Simulation summary

t-Hf₀.₅Zr₀.₅O₂ (101) slab in vacuum (P42/nmc, 3 cation layers), indexed on a 3.6 × 3.6 × 5.2 Å cell, Hf and Zr in alternate planes, in-plane lattice relaxed, with areas as cut, bare by r²SCAN+rVV10 (remark: not checked against measurements) → mean cation Bader charge QB in cation layer 1 from the higher-vacuum-level side 2.66 e, mean cation Bader charge QB in cation layer 2 from the higher-vacuum-level side 2.67 e, mean cation Bader charge QB in cation layer 3 from the higher-vacuum-level side 2.66 e